## Ca2Cu2Si (C2/c, No. 15)
DFT-r2SCAN results
reflectance at a wavelength of 450 nm: 53 %
reflectance at a wavelength of 550 nm: 58 %
reflectance at a wavelength of 633 nm: 60 %
reflectance at a wavelength of 650 nm: 59 %

## VSiTe (P4/nmm, No. 129)
r2SCAN+rVV10 results
net magnetic moment μ: 0.0 μB per atom